Simulation summary

At the PBEsol level, an In atom occupying a Pb lattice site (InPb) in Ti2PbBaO6 in No. 38 (substituted fraction x = 1/4) (remark: doubtful: it relaxed to a cell whose proportions differ from the given one's by over 8%) shows a total spin moment per cell of 1 μB and a maximum atom-resolved spin moment of 0.249 μB. At the PBEsol level, Zn6Rh3TaHf2 in No. 35 shows an E_form of -0.34 eV atom⁻¹. At the LAK level, a neutral Si interstitial (Si(i)) in cubic barium silicide (24-site supercell, μ_Si at the Si-rich limit) (remark: doubtful: it includes the strain energy of another functional's geometry) shows a ΔEf of 2.87 eV. At the r2SCAN level, K2SeSO8 in No. 1 shows a K0 of 20 GPa. According to r²SCAN+SOC, a Bi atom occupying a Sn lattice site (BiSn) in SnGeSi3 in No. 166 (substituted fraction x = 1/6) (remark: doubtful: it includes the strain energy of another functional's geometry) has a substitution energy E_sub of 1.35 eV. According to rVV10, a Li atom occupying a Ga lattice site (Li(Ga)) in GaIrV6 in No. 200 (substituted fraction x = 1/4) has a density of electronic states g(E) within roughly 0.4 eV on either side of the Fermi level of 0.984 states/eV per atom. According to PBEsol, MoCoGe4 in Pmc21 has an E_form of -0.15 eV atom⁻¹. At the optB88-vdW level, Hf2SiGeO8 in I-4m2 shows an E_form of -3.14 eV atom⁻¹. According to HSE03, a 2D sheet of BiZnCu in No. 63 (2-layer stack) has a density of electronic states g(E) within roughly 0.2 eV on either side of the Fermi level of 0.222 states/eV per atom. According to HSE06, a Zr atom occupying a Hf lattice site (ZrHf) in Hf2ScBa3O9 in No. 164 (substituted fraction x = 1/4) has a substitution energy E_sub of 0.19 eV. According to PET-OMat-S (machine-learned potential), RuMn7N8 in No. 123 (distant pair) (remark: not the ground state) has a pair association energy (negative favors association) of 0.033 eV. At the PBEsol level, the (010) surface of SrScCuTe3 in P21/m (4.2 Å film) shows a surface energy of 0.43 J m-2.